First-principles data

polar o-ZrO2 with 12.5% of the cations replaced by Ce, stress-free, one Zr28Ce4O64 SQS, homogeneous ferroelectric reversal, oxygen shifting across the cation planes via the Pbcm phase / r²SCAN (remark: not checked against measurements) / activation barrier for ferroelectric switching 141.9 meV per formula unit / relative energy of the reversed state (initial state = 0, dopants not redistributed) -0.2 meV per formula unit / Ps = ΔP/2 along the c axis 72.1 μC cm⁻²
gaseous GaMe2(NH2), name: amidodimethylgallium / ωB97M-V without VV10//ωB97X-D3(BJ) / dipole moment μ 0.12 D
the second transition state in the aqueous oxidation of the Si-H bond of Si(OSiH3)3-H (a cluster model of silicon's native oxide) by peracetic acid with HF, 3 further explicit waters, etchant at 1 mol/L, its parts already together, multistep oxidation; at this point: H-O forms, Si-H breaks, O-O breaks and 2 H transfers / ωB97M-V/SMD//B3LYP-D4 / Si-H Wiberg bond order (bond to the leaving group) 0.56 / IAO net charge q(Si) of the central atom 1.68 e / leaving-hydrogen IAO charge -0.18 e
clean Ru(0001) compared with amorphous Ta2O5 with an OH density of 4.7 nm⁻², initial uptake of (benzene)(1,3-cyclohexadiene)ruthenium with no inhibitor, 10 Pa precursor partial pressure / transition-state theory on optB88-vdW//r2SCAN+rVV10 (no better than guessing on published processes) (remark: r2SCAN+rVV10 missed its lab check on sticking probabilities; first steps on ideal surfaces, not a film's selectivity; one patch of a glass that a learned potential made; the limits are for a further step that takes 1 s or no time; the slab has a lower form; this approach missed its lab check on selectivity; uptake on Ru(0001) may be too high; uptake on Ta2O5 may be too low) / log10 uptake-rate ratio, Ru(0001) over Ta2O5, at 150 °C (lower bound) 0.0 / log10 uptake-rate ratio, Ru(0001) over Ta2O5, at 250 °C (lower bound) 0.0 / log10 uptake-rate ratio, Ru(0001) over Ta2O5, at 350 °C (lower bound) 0.1 / upper bound on log10 of the uptake-rate ratio, Ru(0001) to Ta2O5, at 150 °C 9.0 / upper bound on log10 of the uptake-rate ratio, Ru(0001) to Ta2O5, at 250 °C 10.9 / upper bound on log10 of the uptake-rate ratio, Ru(0001) to Ta2O5, at 350 °C 12.2
Si(100) (2×1) reconstructed surface with every dimer atom capped by one H, SiCl4 adsorbed, 1.18 nm² of surface per supercell / transition-state theory on ωB97M-V//r2SCAN+rVV10 (remark: not checked against measurements) / base-10 logarithm of the rate constant for desorption of the intact molecule in s⁻¹ at 150 °C 12.1 / base-10 logarithm of the rate constant for desorption of the intact molecule in s⁻¹ at 250 °C 12.8
LiPtGa2 (Fm-3m, No. 225) / TASK (remark: not checked against measurements) / SF, summed over both spins 29.0 Å⁻² / average Fermi velocity 12.5 ×10⁵ m/s / density of states at the Fermi level 0.229 states/(eV atom)
pristine Ru(0001), tetrakis(dimethylamido)hafnium adsorbed on a full inhibitor layer of ethanol (bound by EtOH → C2H5O* + ½ H2; 5.7 per nm²), 1.57 nm² of surface per supercell / transition-state theory on optB88-vdW//r2SCAN+rVV10 (remark: not checked against measurements; with estimated vibrations) / base-10 logarithm of the rate constant for desorption of the intact molecule in s⁻¹ at 150 °C 10.6 / base-10 logarithm of the rate constant for desorption of the intact molecule in s⁻¹ at 250 °C 12.3
ion-pair production in the gas phase (e + TaF2(OH) → TaF(OH)⁺ + F⁻ + e) / CCSD(T)//ωB97X-D3(BJ) (remark: not checked against measurements) / minimum energy thermochemically required for the reaction at 0 K 10.71 eV
magnesium and titanium co-doped GaN, hexagonal BN-like polymorph with planarity enforced, 8.33% and 8.33% of cation sites respectively, 0 GPa, Ga40Mg4Ti4N48 quasirandom supercell, single configuration / r2SCAN+rVV10 / ECN(N) 3.8 / mean interatomic distance from N to its bonded neighbors 1.966 Å
a-HfO2 (6.7 OH/nm²), reaction O-H* + Hf(OtBu)4 → O-Hf(OtBu)3* + tBuOH (Hf(OtBu)4 = tetrakis(tert-butoxo)hafnium) at a full inhibitor layer of trimethoxy(propyl)silane (bound by Si(nPr)(OMe)3 + H* → SiC5H13O2* + CH4O; 2.5 per nm²), less one molecule per cell,, 1.19 nm² of surface per supercell / HSE06-D3(BJ)//r2SCAN+rVV10 (remark: not checked against measurements; from a constrained structure, not a true saddle; one patch of a glass that a learned potential made; the top may be a constrained point on the way into the layer) / energy of the transition state with respect to the separated reactants 0.09 eV / ΔETS = ETS(with inhibitor) − ETS(without inhibitor), best site on each surface 2.23 eV
gaseous Ta(NMe2)2 / PBE0-D3(BJ) / energy of the quartet relative to the doublet 11.8 kJ/mol
free pair of neutral beryllium and tungsten atoms, spin treatment: unrestricted, state: lowest found / scalar-relativistic r2SCAN / total spin squared ⟨S²⟩ at an interatomic distance of 0.15 Å 2.00 / total spin squared ⟨S²⟩ at an interatomic distance of 0.2 Å 2.00 / total spin squared ⟨S²⟩ at an interatomic distance of 0.25 Å 1.00 / total spin squared ⟨S²⟩ at an interatomic distance of 0.3 Å 1.00 / total spin squared ⟨S²⟩ at an interatomic distance of 0.35 Å 1.00 / total spin squared ⟨S²⟩ at an interatomic distance of 0.4 Å 2.01
amorphous In-Ga-Zn oxide (In:Ga:Zn = 2:3:1), O atom (bonded to 3 Ga; 3.58 Å from the defect) at interstitial H (charge -1; as a hydroxyl; nearest metals Zn at 2.5 Å, Ga at 2.5 Å, Ga at 2.6 Å, Ga at 2.8 Å and Ga at 3.2 Å) / r²SCAN (remark: not checked against measurements; a learned potential made the glass; metals trap two of the electrons, and in HSE06 such forms are almost never as stable as charge +1; without the cell's charged background, about 0.2 eV higher per unit of positive charge; with the core hole its sign may differ) / O 1s binding energy shift in the initial-state approximation, relative to the O mean in the pristine film 0.69 eV / O 1s binding energy shift in the initial-state approximation, relative to the same atom without the defect -0.12 eV
BaAlGe (P-6m2, No. 187), structure optimized with r2SCAN / GGA-PBEsol (remark: the lattice has imaginary phonons at 295 K in one or more functionals) / a-axis ρ₀λ figure of merit in the constant-mean-free-path approximation 17.0 ×10⁻¹⁶ Ω m² / ρ₀λ product along c (constant mean free path approximation) 37.3 ×10⁻¹⁶ Ω m² / ratio λ/⟨σ⟩ of mean free path to direction-averaged conductivity (constant λ) 20.8 ×10⁻¹⁶ Ω m²
polar o-HfO2 with 12.5% of the cations replaced by Ce, (111) thin film under 0% biaxial strain, one quasirandom Hf28Ce4O64 supercell / LDA (remark: not checked against measurements) / mean static dielectric constant at fixed strain 23.9 / out-of-plane static relative permittivity of the film, strain-clamped 23.7 / mean optical dielectric constant 5.52 / long-axis (a) static dielectric constant, strain-clamped 21.1 / static relative permittivity εr along the b axis at constant strain 25.7 / low-frequency dielectric constant along [001], the polar axis, at constant strain 24.8
the reaction MoH2(EtCp)2(g) + 4 chd(g) → Mo(s) + 4 C6H6(g) + 7 C2H4(g), chd: 1,3-cyclohexadiene / rev-vdW-DF2 (remark: this method missed its lab check, putting depositions too far uphill) / electronic energy change of the reaction, ΔE 1.76 eV / Gibbs free energy of reaction at 200 °C and 1 bar partial pressure of each gas -3.15 eV / Gibbs free energy of reaction at 300 °C and 1 bar partial pressure of each gas -4.10 eV / Gibbs free energy of reaction at 400 °C and 1 bar partial pressure of each gas -5.04 eV